## SiF2 precursor or reactant on an unpassivated monoclinic HfO2(-111) surface, coverage 0.76 per nm², intact
r2SCAN+rVV10 results
remark: not checked against measurements; a bond of the surface opens
adsorbate binding energy E_b (more negative = stronger binding): -0.44 eV

## HCN adsorbed on Al-terminated theta-CuAl2(001)
RPBE//rev-vdW-DF2 results
remark: the same calculation in rev-vdW-DF2 missed its lab check; the surface itself rearranges
adsorption energy ΔE_ads (exothermic negative): -1.10 eV
formation energy referenced to gas-phase CH4, NH3 and H2: 2.10 eV

## H2 adsorbed on the Rh(211) surface with 2.2 preadsorbed Cp ligands per nm², 1.78 nm² cell
r2SCAN+rVV10//rev-vdW-DF2 results
remark: the same calculation in rev-vdW-DF2 missed its lab check on clean surfaces; the layer rearranges into a higher form than its reference, and a lower one may exist; it may split as it lands; the slab's lower magnetic state isn't used
adsorption energy ΔE_ads (exothermic negative): -0.32 eV

## Mo(NtBu)2(NMe2)2 adsorbed on amorphous SiO2 with 4.1 OH per nm², coverage 0.34 per nm², intact
RPBE-D3//r2SCAN+rVV10 results
remark: the same calculation in r2SCAN+rVV10 missed its lab check; one small patch, and a learned potential made the glass; the surface is metastable, as it has a lower form; at best metastable, as a reacted form is lower in r2SCAN+rVV10
adsorbate binding energy E_b (more negative = stronger binding): -1.33 eV

## Si(100)-(2×1) with one F on each dimer atom and adsorbed Si2H6, coverage 0.85 per nm², intact
HSE06-D3//r2SCAN+rVV10 results
remark: not checked against measurements; at best metastable, as a reacted form is lower in r2SCAN+rVV10
adsorbate binding energy E_b (more negative = stronger binding): -0.45 eV

## Cr(CO)6-adsorbed hydroxylated m-ZrO2 (-111) surface, 4.5 bridging OH groups/nm², coverage 0.75 per nm², intact
rev-vdW-DF2//r2SCAN+rVV10 results
remark: not checked against measurements
adsorbate binding energy E_b (more negative = stronger binding): -0.52 eV

## atomic bromine on the bare germanium (100) surface with p(2×2) tilted dimers, coverage 0.78 per nm²
rev-vdW-DF2//r2SCAN+rVV10 results
remark: the same calculation in r2SCAN+rVV10 missed its lab check
adsorbate binding energy E_b (more negative = stronger binding): -2.78 eV
adsorption energy with respect to 1/2 Br2(g): -1.54 eV

## AlEt3 adsorbed on a free sheet of graphene, coverage 0.77 per nm², intact
r2SCAN+rVV10 results
remark: not checked against measurements; counts from the monomer, though the vapour can be largely dimers
adsorbate binding energy E_b (more negative = stronger binding): -0.69 eV

## adsorbed SF6 on β-Si3N4(0001) with surface densities of 6.0 nm⁻² NH2 and 6.0 nm⁻² NH, coverage 0.67 per nm², intact
RPBE-D3//r2SCAN+rVV10 results
remark: not checked against measurements
adsorbate binding energy E_b (more negative = stronger binding): -0.21 eV

## CoCp(CO)2 adsorbed on fluorinated α-Al2O3(0001), with 15.3 bridging F per nm², coverage 0.73 per nm², intact
RPBE-D3//r2SCAN+rVV10 results
remark: not checked against measurements
adsorbate binding energy E_b (more negative = stronger binding): -0.46 eV

## ScCp2Cl adsorbed on Al/Sc-terminated Al3Sc(111)
rev-vdW-DF2 results
remark: this method missed its lab check
adsorption energy ΔE_ads (exothermic negative): -1.40 eV
E_form using solid Sc and CH4, HCl and H2 gases as references: 6.25 eV

## HCl adsorbed on a free monolayer of MoS2, coverage 0.72 per nm², intact
r2SCAN+rVV10 results
remark: not checked against measurements
adsorbate binding energy E_b (more negative = stronger binding): -0.16 eV

## AlF2I adsorbed on Al-terminated Al3Ta(110)
optB88-vdW//rev-vdW-DF2 results
remark: the same calculation in rev-vdW-DF2 missed its lab check
adsorption energy ΔE_ads (exothermic negative): -2.54 eV
E_form using solid Al and HF, HI and H2 gases as references: -6.22 eV

## Al(CH3)2Cl(ads) on Mo(110)
rev-vdW-DF2 results
remark: this method missed its lab check; some starts fell apart, so it may be short-lived
adsorption energy ΔE_ads (exothermic negative): -2.02 eV
E_form using solid Al and CH4, HCl and H2 gases as references: -1.87 eV

## H2O adsorbed on ethylbenzene-precovered Ru(0001) (1.3 PhEt/nm²), 1.59 nm² cell, PhEt: ethylbenzene
optB88-vdW//rev-vdW-DF2 results
remark: the same calculation in rev-vdW-DF2 missed its lab check on clean surfaces
adsorption energy ΔE_ads (exothermic negative): -0.55 eV

## cyclo[C(CH2CH3)(SiCl3)CHCHCHCH] on the Ni termination of δ-Ni2Si(100) (cell axes b < a < c)
optB88-vdW//rev-vdW-DF2 results
remark: the same calculation in rev-vdW-DF2 missed its lab check
adsorption energy ΔE_ads (exothermic negative): -1.99 eV
formation energy relative to CH4(g), SiH4(g), HCl(g) and H2(g): 2.52 eV